First-principles data

r2SCAN meta-GGA predicts that an O atom (bonded to 2 In and 2 Zn; 2.72 Å from the defect) at interstitial H (charge -1; as H on metal; nearest metals Zn at 1.5 Å, Zn at 1.8 Å, Zn at 1.9 Å, Zn at 2.9 Å and Zn at 3.4 Å) in amorphous In-Ga-Zn-O (In:Ga:Zn = 2:1:3) (remark: not checked against measurements; a learned potential made the glass; usually not the lowest form at this charge; includes a lasting rearrangement of the glass; without the cell's charged background, about 0.2 eV higher per unit of positive charge; with the core hole its sign may differ) has an initial-state O 1s binding-energy shift (relative to its element's mean in the defect-free film) of -0.25 eV and an initial-state O 1s binding-energy shift (relative to the same atom without the defect) of 0.04 eV.
r2SCAN-D4//ωB97X-D3(BJ) predicts that the gas-phase dissociative ionization e⁻ + Co(MeCp)(chd) → Co(chd)⁺ + MeCp + 2 e⁻ (chd: 1,3-cyclohexadiene) (remark: not checked against measurements) has a thermochemical threshold energy at 0 K of 10.51 eV.
r2SCAN meta-GGA gives a free-standing 0.75 nm diameter [001] nanowire of Al3Ti (I4/mmm) (D022 structure, 24 atoms per repeat, as Al18Ti6) a share of the bulk's bonds lost in the ideal cut (bonds of up to 3.24 Å) of 36 % and a share of undercoordinated atoms in the ideal cut of 100 %.
optB88-vdW//rev-vdW-DF2 gives AlH(CH3)2* ⟶ Al(CH3)2* + H* on a 3.1 nm⁻² Cp-precovered, Al-terminated RuAl(100) surface (cell cross-section 1.61 nm^2) (remark: the same calculation in rev-vdW-DF2 missed its lab check on clean surfaces' barriers; an adsorbed state may be short-lived) an activation barrier from the adsorbed reactant of 1.05 eV and a reverse activation barrier from the separately adsorbed products of 1.05 eV.